SiHOH* fragmentation step giving OH* + SiH* on an W(110) slab
functional: rev-vdW-DF2
remark: not checked against measurements
energy change of the surface reaction, each species adsorbed on its own: -0.23 eV

the gas-phase oxidative addition Rh(acac)(cod) + NH3 → RhH(acac)(NH2)(cod), acac: acetylacetonate, cod: 1,5-cyclooctadiene
functional: PW6B95-D3(BJ)//ωB97X-D3(BJ)
remark: the same calculation in ωB97M-V missed its lab check on activation energies
ΔH‡(298 K) relative to separated reactants on the singlet surface: 173.6 kJ/mol

dissociation of adsorbed SiCl2 into adsorbed SiCl and Cl on Ni/Si-terminated NiSi(010) (b < a < c setting)
functional: rev-vdW-DF2
remark: this method missed its lab check; the surface itself rearranges
forward barrier Ea,fwd, referenced to the adsorbed reactant: 0.41 eV
apparent activation energy relative to the gas-phase reactant: -2.24 eV

dissociative electron attachment to gas-phase V(NH2) giving V⁻ + NH2
functional: PBE0-D3(BJ)//ωB97X-D3(BJ)
remark: not checked against measurements
0 K thermochemical threshold energy: 2.99 eV